Calculated properties

r2SCAN meta-GGA run on Ba6Mo5O20(AsO4) [P-1], (001) surface finished: non-dissociative CH₄ adsorption energy E_ads with the chosen functional = -0.14 eV
r2SCAN meta-GGA run on Ca₄Ni₃O₁₀ (010) [P2₁/c] finished: non-dissociative CH₄ adsorption energy E_ads with the chosen functional = -0.18 eV